[PBEsol] UWN4 (P4/mmm): formation energy = -0.5 eV per atom
[vdW-DF3-opt1] vanadium sulfide V5S2 (I4/mmm): formation energy = -0.6 eV per atom
[revTPSS] magnesium beryllium zinc sulfide MgBeZn4S6 (Cm) (remark: doubtful: it includes the strain energy of another functional's geometry): formation energy = -0.9 eV per atom
[PBEsol] H7Rb3Si (P4/mbm): formation energy = -0.2 eV per atom
[OFR2] Fe3Pt (P4/mmm) (remark: doubtful: it includes the strain energy of another functional's geometry): formation energy = -0.1 eV per atom
[RPA@r2SCAN] barium gold phosphide Ba2AuP (R3m): formation energy = -1.0 eV per atom
[vdW-DF-cx] Ag7Cu (P4/mmm) (remark: doubtful: it includes the strain energy of another functional's geometry): formation energy = 0.0 eV per atom
[AM05] copper indium gallium oxide Cu2InGaO4 (P-6m2): formation energy = -1.2 eV per atom
[HSE06] nickel sulfide Ni2S3 (R-3) (remark: doubtful: it includes the strain energy of another functional's geometry): formation energy = -0.3 eV per atom
[WC] TaFe6Al intermetallic (P4/mmm) (remark: doubtful: it includes the strain energy of another functional's geometry): formation energy = -0.1 eV per atom
[r2SCAN] Al4As3P (Amm2): formation energy = -0.7 eV per atom
[r2SCAN] Ca8BiAsTe4Br2 (C222): formation energy = -1.8 eV per atom
[PBEsol+D3(BJ)] rubidium cadmium lead telluride Rb2CdPbTe4 (P4_2/mcm) (remark: doubtful: it includes the strain energy of another functional's geometry): formation energy = -0.5 eV per atom
[LDA] BaCu2Sn2 intermetallic (P4/nmm) (remark: doubtful: it includes the strain energy of another functional's geometry): formation energy = -0.3 eV per atom
[PBEsol] BaLaNiO6Ru (I-4) (remark: doubtful: a missing or small moment may come from starting with too little spin, or none): formation energy = -2.0 eV per atom
[PET-OMAD-S (machine-learned potential)] delafossite CuN2Nb: formation energy = -0.5 eV per atom